Calculated properties

Task: estimate the GW (G0W0 from r²SCAN) result for Ba3Si6O9N4 in P3.
Answer: calculated band gap E$_g$ 7.10 eV

Q: What does DFT (r2SCAN) give for Zr$_8$Mn in I4/mmm, tetragonal?
A: The CIELAB lightness is 79, the CIE a* is 3, the yellowness (b*) is 1 and the CIELAB chroma C* is 3.

Task: estimate the hybrid DFT (HSE06) result for SiO$_2$ in Cmcm, orthorhombic.
Answer: calculated band gap E$_g$ 7.24 eV
In experiments on SiO2 (amorphous, fused silica), the band gap is 9.0 eV (298 K).

Task: estimate the r²SCAN shifted to the HSE06 gap result for Ra$_3$Ta$_2$O$_8$ in R-3m, rhombohedral.
Answer: direct absorption onset at α = 1 μm⁻¹ 6.00 eV, calculated energy difference ΔE (absorption onset minus band gap) 0.30 eV, direct absorption onset at α = 10 μm⁻¹ 6.83 eV, direct absorption coefficient at 589 nm 0.00 per μm and ideal solar cell efficiency for a 0.5 μm thick absorber with direct absorption only 0.0 %